Computed values

| Formula | Symmetry | Method | Remark | Debye characteristic temperature from elastic data [K] |
|---|---|---|---|---|
| CoPtB2 | #12 | r²SCAN | - | 294.8 |
| Sr3MgIn2 | #10 | PBEsol | - | 205.8 |
| Zn4SSe2Te | #38 | Stillinger-Weber (force field) | - | 300.7 |
| Sr2IrBiO6 | #2 | MACE-MPA-0 (machine-learned potential) | not the ground state; doubtful | 279.7 |
| Rb5CuBiSb | #160 | HSE06 | - | 103.5 |
| Sr2CdBi2 | #36 | MACE-MPA-0 (machine-learned potential) | - | 139.7 |
| RbKC2O2 | Cmcm | SevenNet-0 (machine-learned potential) | - | 252.5 |
| LaPd3Ge | Imma | PBEsol | - | 223.5 |
| FeRuP2 | C2 | PET-OMat-S (machine-learned potential) | - | 356.0 |
| Bi3SbTe6 | P21/m | PBEsol | - | 113.0 |
| Zr3N2 | Immm | PBEsol | - | 552.1 |
| Ba2SrAg | #160 | PBEsol | - | 89.39 |